## ZnInGeAs<sub>3</sub>(51-2) surface in Cm
DFT-r2SCAN results
γ<sub>surf</sub>: 0.6 J/m2